Simulation summary

the Σ59 (3 3 10)[1-10] symmetric tilt grain boundary in bcc W by r²SCAN -> closest W-W approach 2.51 Å